[r²SCAN] Ga₇Sr₂Ge (P-4m2): states at the Fermi level = 0.20 per eV per atom
[r2SCAN+rVV10] Gd2Ti2O5Te2 (I4/mmm): states at the Fermi level = 0.16 per eV per atom
[r²SCAN] Fe₂Y (I4₁/amd): states at the Fermi level = 0.74 per eV per atom
[r2SCAN+rVV10] Au₂La₅O₂ (Fmmm): states at the Fermi level = 0.57 per eV per atom
[r²SCAN] Au₄Sn₂GeBi (I4/mmm): states at the Fermi level = 0.44 per eV per atom
[r2SCAN+rVV10] Bi₂Y (Pnma): states at the Fermi level = 0.53 per eV per atom
[r²SCAN] SnAg₃Ba₄ (Pmm2): states at the Fermi level = 0.65 per eV per atom
[r²SCAN] ZnNi₆Co (P4/mmm): states at the Fermi level = 0.69 per eV per atom